Calculated properties

surface reaction CH3CH2C(O)CHCCC* + O* ⟶ CH3CHC(O)CHCCC* + OH* on the Ir(211) slab | rev-vdW-DF2 | C-H distance in the transition state (breaking bond) 1.45 Å | H-O distance in the transition state (forming bond) 1.20 Å | magnitude of the transition state's imaginary frequency (rigid slab) 1283 cm-1 | net Bader charge on the adsorbate in the transition state -1.51 e | zero-point correction to the forward barrier -0.17 eV
the reaction Ru(CH2CHCHCH2)(PhEt)* → Ru(cyclo[C(CHCH3)CHCHCHCHCH])(CH2CHCHCH2)* + H* on Ru(0001) precovered with 7.5 H per nm², 1.59 nm² cell, PhEt: ethylbenzene | rev-vdW-DF2 | C-H distance in the transition state (breaking bond) 1.49 Å | magnitude of the transition state's imaginary frequency (rigid slab) 899 cm-1 | net Bader charge on the adsorbate in the transition state -0.38 e | zero-point correction to the forward barrier -0.14 eV
reaction cod* → cyclo[CCH2CH2CHCHCH2CH2CH]* + H* on Rh(211), cod: 1,5-cyclooctadiene | rev-vdW-DF2 | C-H distance in the transition state (breaking bond) 1.57 Å | magnitude of the transition state's imaginary frequency (rigid slab) 739 cm-1 | net Bader charge on the adsorbate in the transition state -0.21 e | zero-point correction to the forward barrier -0.17 eV
c-[C(CHCH3)CHCHCHCHCH]* + O* → c-[C(CHCH2)CHCHCHCHCH]* + OH* on Mo(111) | rev-vdW-DF2 | C-H distance in the transition state (breaking bond) 1.46 Å | H-O distance in the transition state (forming bond) 1.27 Å | magnitude of the transition state's imaginary frequency (rigid slab) 1444 cm-1 | net Bader charge on the adsorbate in the transition state -2.02 e | zero-point correction to the forward barrier -0.21 eV